Compound, Space group, System, Theory, Result
Ca3Mg4In4, Immm, -, r2SCAN, plasma energy 3.8 eV; root mean square Fermi speed 0.53 ×10⁶ m/s; states of both spins at Fermi level 0.53 per eV per atom; electron phonon coupling lambda 0.42; transport electron phonon coupling 0.45; phonon energy below which half of the transport coupling lies 8.3 meV
Ba₂Cu(PO₄)₂, C2/m, at a temperature of 600 K, r2SCAN, lattice thermal conductivity 1.6 W/(m K); isotopically pure lattice thermal conductivity 1.6 W/(m K); lattice thermal conductivity in 100 nm grains 1.4 W/(m K); lattice thermal diffusivity 0.70 mm²/s; isochoric heat capacity 2.29 MJ/(m³ K); heat capacity weighted anharmonic linewidth percent of frequency 5.5
MgAgAs-type ErPtSb, -, hole transport, HSE06, Seebeck coefficient at 900 K (doping 1e+18 per cm³) 374 μV/K; Seebeck coefficient at 900 K (doping 1e+19 per cm³) 383 μV/K; Seebeck coefficient at 900 K (doping 1e+20 per cm³) 199 μV/K; Seebeck coefficient at 900 K (doping 1e+21 per cm³) 68 μV/K
Ba₂SnS₃F₂, Pnma, -, r2SCAN, rms displacement along one axis at 298 K (Ba) 0.097 Å; rms displacement along one axis at 298 K (Sn) 0.100 Å; rms displacement along one axis at 298 K (S) 0.112 Å; rms displacement along one axis at 298 K (F) 0.114 Å